Compound & System & Theory & Remark & ¹⁷O QCC (C_Q) [MHz] & Quadrupolar asymmetry \\
\hline
amorphous InGaZnO4 & O atom (bonded to 2 In, 1 Ga and 1 Zn; 3.08 Å from the defect) at an O vacancy (charge 0; the missing O was bonded to 1 In, 1 Ga and 1 Zn; nearest metals In at 1.4 Å, Ga at 1.6 Å, Zn at 2.3 Å, Zn at 2.8 Å and Zn at 3.0 Å) & DFT-r2SCAN & such values missed their lab check; a learned potential made the glass & 2.95 & 0.58 \\